When Cs2TeF4Br2 (I4/mmm) is calculated with HSE06 hybrid DFT, the formation energy from the elements is -2.07 eV atom⁻¹. When Cd3BeSeTe3 (R3m, rhombohedral) is calculated with r2SCAN+D3(BJ), the formation energy from the elements is -0.51 eV atom⁻¹.